| formula | symmetry | case | method | remark | result |
|---|---|---|---|---|---|
| CsHoSiS₄ | P2₁2₁2₁ | temp. 300 K | r²SCAN+rVV10 | - | lattice contribution to the thermal conductivity 1.0 W/mK; isotopically pure lattice thermal conductivity 1.0 W/mK; polycrystalline lattice thermal conductivity (100 nm grain size) 0.86 W/mK; lattice thermal diffusivity α_L 0.74 mm²/s; constant-volume volumetric heat capacity ρc_v 1.40 MJ/(m³ K); heat-capacity-weighted mean anharmonic linewidth relative to frequency (%) 2.1 |
| Ba₃Zn₂As₄ | C2/m | free holes | r²SCAN+SOC | The undoped crystal's own electrons and holes change the coefficient by 10 μV/K or more up to 10²⁰ per cm³ at 300 K, up to 10²⁰ at 600 K and up to 10²⁰ at 900 K, and the second set's often at heavier doping and lower temperature too. Those values, of which some even have their sign reversed, hang on the overlap, and on giving electrons and holes the same relaxation time. r2SCAN can close a real gap. HSE06 gives these bands no gap | Seebeck coefficient at 600 K and a carrier concentration of 1e+18 cm⁻³ -11 μV/K; Seebeck coefficient at 600 K and a carrier concentration of 1e+19 cm⁻³ -9 μV/K; Seebeck coefficient at 600 K and a carrier concentration of 1e+20 cm⁻³ 10 μV/K; Seebeck coefficient at 600 K and a carrier concentration of 1e+21 cm⁻³ 22 μV/K |